DFT results

r²SCAN predicts that Sr2PtPd (space group Fm-3m) has a Poisson's ratio (Voigt–Reuss–Hill average) of 0.308, a vL (polycrystal) of 3.331 km s⁻¹, a transverse wave speed cT in a polycrystalline solid of 1.754 km s⁻¹ and a θD from elastic constants of 199.9 K.